First-principles data

SCAN gives hexagonal scandium ruthenium selenide (Sc6RuSe2) in P-62m a density of states within about 0.2 eV of the Fermi energy of 0.919 states/eV per atom.
MACE-MPA-0 (machine-learned potential) predicts that rhombohedral Mg3Zn4STe6 in R3m has a bulk modulus K of 44 GPa.
TASK predicts that HgGaBr4 in P-1 has an electron effective mass of 2.22 m_0.
PBEsol predicts that rhombohedral Cd6S5Te in R3 (+0.5% uniaxial strain along [1-100]) has an electron effective mass of 0.10 m_0.
M06-SX predicts that alpha-sodium carbonate (-1.5% biaxial strain in the (0001) plane, other dimensions held) has a calculated band gap Eg of 5.35 eV.
SevenNet-0 (machine-learned potential) gives cubic LaPd4Zn intermetallic in F-43m a bulk modulus K of 125 GPa.
EAM (force field) gives triclinic W2Mo2Ni intermetallic in P1 (-0.75% biaxial strain in the (001) plane) an atomic volume of 15.1 Å3/atom.
rVV10 gives monoclinic C6H14N2 in P21/c (+1.5% biaxial strain in the (001) plane) an electron effective mass of 1.37 m_0.
rev-vdW-DF2 gives monoclinic arsenic monosulfide (AsS) in C2/c (at 4.5 GPa) (remark: doubtful) an electron effective mass of 0.45 m_0.
MACE-MPA-0 (machine-learned potential) predicts that orthorhombic scandium indium aluminum nitride (ScIn3AlN5) in Imm2 has a polycrystalline shear modulus in the Voigt-Reuss-Hill approximation of 50.71 GPa, a Hill-averaged Young's modulus of 134.5 GPa, a Poisson's ratio (Voigt–Reuss–Hill average) of 0.326, a polycrystalline longitudinal elastic wave velocity vl of 5.943 km s⁻¹, a polycrystalline shear wave velocity of 3.021 km s⁻¹ and a ΘD (elastic) of 413.0 K.
PBEsol predicts that tetragonal gold gallium antimonide (Au4Ga3Sb) in I4/mmm has an enthalpy of formation of -0.09 eV per atom.
PET-OMat-S (machine-learned potential) predicts that trigonal Ni5BiIn9 intermetallic in P31m (remark: without LO-TO splitting) has a highest-frequency Γ mode without LO–TO splitting of 206 cm^-1.